{"compound": "baddeleyite-type HfO2", "system": "Ti–vacancy defect pair (Ti_Hf–V_O), charge 0, spin 1, on the O site with 3 Hf at a mean 2.08 Å, about C1 symmetry, nucleus: O with 4 Hf at 2.12 to 2.32 Å, 4.33 Å from the atom with the most spin", "method": "HSE06", "¹⁷O hyperfine coupling (A_xx + A_yy + A_zz)/3 [MHz]": -5.50, "¹⁷O axial hyperfine parameter b with A∥ = a + 2b [MHz]": -1.89, "nuclear quadrupole coupling constant of ¹⁷O [MHz]": -0.87, "EFG asymmetry parameter η": 0.69, "Voronoi spin population of the atom [electrons]": 0.060, "spin-up minus spin-down s occupation in the atom's PAW sphere [electrons]": 0.001}
{"compound": "quartz (O2Si)", "space_group": "P3221", "system": "Ag substituting for Si, charge -2, spin 1/2, about C2 symmetry, nucleus: O with 2 Si at 1.59 to 1.64 Å, 4.67 Å from the atom with the most spin, mean of 2 alike", "method": "PBEsol on HSE06 geometries", "¹⁷O hyperfine coupling (A_xx + A_yy + A_zz)/3 [MHz]": -5.05, "¹⁷O axial hyperfine parameter b with A∥ = a + 2b [MHz]": -0.78, "nuclear quadrupole coupling constant of ¹⁷O [MHz]": -5.01, "Voronoi spin population of the atom [electrons]": 0.005}